| formula | space group | case | method | surface energy [J/m2] |
|---|---|---|---|---|
| tetragonal Hf2Os4AlSb | P4/mmm, No. 123 | (001) face | r2SCAN meta-GGA | 2.71 |